Relaxed structures from a DFT study of SiH2CH3 adsorbed on Si-terminated Mo3Si(110) precovered with 17.7 Mo per nm²

They can include metastable forms and reference structures, such as a clean host or a free molecule. Learned potentials proposed many of the starting structures, and made any amorphous part.

A slab (CH5Mo72Si25), relaxed in rev-vdW-DF2 with the first 32 atoms held:
103
Lattice="11.9807 0 0 -3.9936 11.2955 0 0 0 27.5" pbc="T T F"
Si 5.99 0 6
Si 9.984 1.412 6
Si 1.997 2.824 6
Si 5.99 4.236 6
Si -1.997 5.648 6
Si 1.997 7.06 6
Si 5.99 8.472 6
Si -1.997 9.884 6
Mo 0.499 0.706 6.865
Mo 3.494 0.706 6.865
Mo -0.499 3.53 6.865
Mo 8.486 3.53 6.865
Mo 4.493 6.354 6.865
Mo 7.488 6.354 6.865
Mo 0.499 9.178 6.865
Mo 3.494 9.178 6.865
Mo 7.987 0.706 7.729
Mo 5.99 2.118 7.729
Mo 3.994 3.53 7.729
Mo 1.997 4.942 7.729
Mo 0 6.354 7.729
Mo -1.997 7.766 7.729
Mo 7.987 9.178 7.729
Mo 5.99 10.589 7.729
Mo 1.498 2.118 8.594
Mo 10.483 2.118 8.594
Mo 6.489 4.942 8.594
Mo 9.485 4.942 8.594
Mo 2.496 7.766 8.594
Mo 5.491 7.766 8.594
Mo -1.498 10.589 8.594
Mo 1.498 10.589 8.594
Si 0.01 0.011 9.431
Si 3.985 1.397 9.426
Si 7.994 2.831 9.43
Si -0.011 4.22 9.433
Si 4 5.664 9.43
Si 7.976 7.046 9.432
Si 0.011 8.487 9.441
Si 3.984 9.87 9.43
Mo 6.51 0.733 10.328
Mo 9.467 0.67 10.316
Mo 5.465 3.503 10.312
Mo 2.517 3.562 10.319
Mo 1.473 6.322 10.319
Mo -1.478 6.384 10.321
Mo -2.517 9.147 10.321
Mo 6.512 9.208 10.325
Mo 1.998 0.704 11.182
Mo 0 2.112 11.19
Mo 9.979 3.524 11.183
Mo 7.983 4.933 11.181
Mo 5.988 6.356 11.189
Mo 3.992 7.769 11.187
Mo 2.002 9.182 11.195
Mo 0.003 10.598 11.193
Mo 4.457 2.091 12.038
Mo 3.518 4.989 12.047
Mo 8.461 7.716 12.049
Mo 7.519 2.157 12.058
Mo 0.459 4.896 12.051
Mo -0.471 7.812 12.06
Mo 4.477 10.549 12.057
Mo 7.524 10.628 12.052
Si 9.972 5.631 12.849
Si 1.995 7.072 12.848
Si 9.994 1.422 12.857
Si 1.983 2.807 12.859
Si 5.994 4.261 12.854
Si 5.975 8.454 12.867
Si -1.982 9.898 12.861
Si 1.988 11.283 12.877
Mo 0.543 0.731 13.922
Mo 3.477 0.677 13.903
Mo -0.547 3.469 13.914
Mo 8.526 3.58 13.893
Mo 7.461 6.292 13.914
Mo 4.501 6.41 13.918
Mo 3.451 9.131 13.916
Mo 0.537 9.241 13.932
Mo 8.051 0.704 14.533
Mo 5.956 2.181 14.477
Mo 3.966 3.578 14.472
Mo 1.97 4.934 14.459
Mo -0.007 6.348 14.465
Mo -1.996 7.763 14.474
Mo 8.001 9.146 14.468
Mo 6.051 10.576 14.475
Mo 10.412 1.882 15.39
Mo 1.57 2.314 15.369
Mo 6.286 4.811 15.395
Mo 9.623 5.121 15.353
Mo 2.241 7.611 15.356
Mo 5.735 7.84 15.376
Mo -1.528 10.367 15.367
H 3.583 10.318 15.453
Mo 1.666 10.901 15.453
Si 6.81 1.465 16.703
H 5.887 0.144 17.265
H 7.974 2.968 18.308
C 7.332 2.081 18.409
H 7.89 1.299 18.946
H 6.446 2.349 19.005

A slab (CH5Mo72Si25), relaxed in rev-vdW-DF2 with the first 32 atoms held:
103
Lattice="11.9807 0 0 -3.9936 11.2955 0 0 0 27.5" pbc="T T F"
Si 5.99 0 6
Si 9.984 1.412 6
Si 1.997 2.824 6
Si 5.99 4.236 6
Si -1.997 5.648 6
Si 1.997 7.06 6
Si 5.99 8.472 6
Si -1.997 9.884 6
Mo 0.499 0.706 6.865
Mo 3.494 0.706 6.865
Mo -0.499 3.53 6.865
Mo 8.486 3.53 6.865
Mo 4.493 6.354 6.865
Mo 7.488 6.354 6.865
Mo 0.499 9.178 6.865
Mo 3.494 9.178 6.865
Mo 7.987 0.706 7.729
Mo 5.99 2.118 7.729
Mo 3.994 3.53 7.729
Mo 1.997 4.942 7.729
Mo 0 6.354 7.729
Mo -1.997 7.766 7.729
Mo 7.987 9.178 7.729
Mo 5.99 10.589 7.729
Mo 1.498 2.118 8.594
Mo 10.483 2.118 8.594
Mo 6.489 4.942 8.594
Mo 9.485 4.942 8.594
Mo 2.496 7.766 8.594
Mo 5.491 7.766 8.594
Mo -1.498 10.589 8.594
Mo 1.498 10.589 8.594
Si 0.01 0.013 9.429
Si 3.985 1.401 9.432
Si 7.997 2.837 9.433
Si -0.006 4.226 9.431
Si 4.002 5.661 9.431
Si 7.98 7.044 9.433
Si 0.01 8.485 9.435
Si 3.982 9.872 9.433
Mo 6.509 0.739 10.323
Mo 9.46 0.675 10.323
Mo 5.472 3.502 10.322
Mo 2.52 3.563 10.325
Mo 1.476 6.324 10.325
Mo -1.473 6.385 10.324
Mo -2.518 9.144 10.322
Mo 6.508 9.204 10.316
Mo 1.999 0.706 11.187
Mo 0.001 2.122 11.177
Mo 9.986 3.535 11.183
Mo 7.989 4.943 11.19
Mo 5.991 6.353 11.188
Mo 3.993 7.766 11.185
Mo 1.997 9.18 11.191
Mo -0.002 10.591 11.188
Mo 7.513 10.623 12.036
Mo 4.467 2.08 12.051
Mo 7.521 2.163 12.054
Mo 0.467 4.898 12.059
Mo 3.532 4.994 12.056
Mo 8.455 7.718 12.055
Mo -0.467 7.813 12.06
Mo 4.456 10.543 12.057
Si 9.993 1.432 12.848
Si 1.991 2.822 12.854
Si 6.007 4.248 12.861
Si 9.983 5.636 12.863
Si 2.003 7.071 12.859
Si 5.977 8.46 12.854
Si -1.988 9.891 12.865
Si 1.986 11.289 12.862
Mo 0.519 0.73 13.874
Mo 3.454 0.68 13.913
Mo -0.518 3.481 13.931
Mo 8.544 3.564 13.921
Mo 7.463 6.3 13.923
Mo 4.53 6.405 13.928
Mo 3.453 9.131 13.926
Mo 0.522 9.238 13.925
Mo 7.986 0.702 14.475
Mo 5.999 2.123 14.475
Mo 3.995 3.542 14.471
Mo 2.009 4.928 14.475
Mo 0.003 6.359 14.475
Mo -1.997 7.767 14.48
Mo 7.986 9.165 14.46
Mo 5.992 10.604 14.468
Mo 10.419 1.89 15.429
Mo 1.563 2.23 15.395
Mo 6.384 4.745 15.37
Mo 9.614 5.119 15.374
Mo 2.337 7.587 15.362
Mo 5.644 7.962 15.359
Mo -1.656 10.486 15.383
Mo 1.6 10.795 15.371
H 10.66 1.975 17.299
Si 0.268 1.561 17.495
H 7.883 10.378 17.663
C -3.898 11.188 18.38
H 0.452 2.583 18.593
H -2.961 10.964 18.916
H 7.268 11.208 19.119

A slab (CH5Mo72Si25), relaxed in rev-vdW-DF2 with the first 32 atoms held:
103
Lattice="11.9807 0 0 -3.9936 11.2955 0 0 0 27.5" pbc="T T F"
Si 5.99 0 6
Si 9.984 1.412 6
Si 1.997 2.824 6
Si 5.99 4.236 6
Si -1.997 5.648 6
Si 1.997 7.06 6
Si 5.99 8.472 6
Si -1.997 9.884 6
Mo 0.499 0.706 6.865
Mo 3.494 0.706 6.865
Mo -0.499 3.53 6.865
Mo 8.486 3.53 6.865
Mo 4.493 6.354 6.865
Mo 7.488 6.354 6.865
Mo 0.499 9.178 6.865
Mo 3.494 9.178 6.865
Mo 7.987 0.706 7.729
Mo 5.99 2.118 7.729
Mo 3.994 3.53 7.729
Mo 1.997 4.942 7.729
Mo 0 6.354 7.729
Mo -1.997 7.766 7.729
Mo 7.987 9.178 7.729
Mo 5.99 10.589 7.729
Mo 1.498 2.118 8.594
Mo 10.483 2.118 8.594
Mo 6.489 4.942 8.594
Mo 9.485 4.942 8.594
Mo 2.496 7.766 8.594
Mo 5.491 7.766 8.594
Mo -1.498 10.589 8.594
Mo 1.498 10.589 8.594
Si 0.01 0.013 9.435
Si 3.982 1.4 9.433
Si 7.997 2.837 9.429
Si -0.009 4.225 9.432
Si 4.003 5.661 9.433
Si 7.981 7.05 9.431
Si 0.009 8.485 9.432
Si 3.986 9.868 9.433
Mo 6.508 0.732 10.316
Mo 9.463 0.672 10.322
Mo 5.467 3.498 10.323
Mo 2.516 3.563 10.323
Mo 1.478 6.326 10.322
Mo -1.474 6.387 10.325
Mo -2.518 9.148 10.325
Mo 6.514 9.21 10.324
Mo 1.997 0.708 11.191
Mo -0.002 2.119 11.188
Mo 9.986 3.53 11.187
Mo 7.988 4.946 11.177
Mo 5.993 6.359 11.183
Mo 3.996 7.767 11.19
Mo 1.997 9.177 11.188
Mo -0.001 10.59 11.185
Mo 7.513 2.152 12.037
Mo 4.456 2.071 12.057
Mo 0.473 4.904 12.051
Mo 3.527 4.987 12.054
Mo 8.454 7.722 12.058
Mo -0.462 7.818 12.056
Mo 4.462 10.542 12.055
Mo 7.52 10.637 12.06
Si 5.999 4.255 12.848
Si 9.993 1.42 12.865
Si 1.986 2.817 12.862
Si 9.978 5.646 12.854
Si 2.013 7.072 12.861
Si 5.989 8.46 12.863
Si -1.99 9.895 12.859
Si 1.984 11.284 12.854
Mo 3.453 0.66 13.926
Mo 0.522 0.767 13.925
Mo -0.541 3.504 13.913
Mo 8.505 3.555 13.876
Mo 7.468 6.306 13.929
Mo 4.55 6.389 13.921
Mo 3.469 9.124 13.923
Mo 0.537 9.23 13.928
Mo 7.986 0.694 14.461
Mo 5.991 2.133 14.468
Mo 3.993 3.526 14.475
Mo 2.004 4.947 14.475
Mo 0.002 6.366 14.471
Mo -1.985 7.752 14.475
Mo 7.989 9.183 14.475
Mo 5.99 10.591 14.48
Mo 10.326 2.011 15.382
Mo 1.6 2.323 15.371
Mo 6.424 4.719 15.429
Mo 9.548 5.058 15.395
Mo 2.391 7.569 15.37
Mo 5.62 7.942 15.374
Mo -1.657 10.411 15.362
Mo 1.651 10.786 15.359
H 6.657 4.835 17.298
Si 8.246 4.419 17.503
H 7.866 1.944 17.691
C 8.066 2.759 18.402
H 8.427 5.452 18.59
H 9.002 2.537 18.94
H 7.251 2.788 19.14
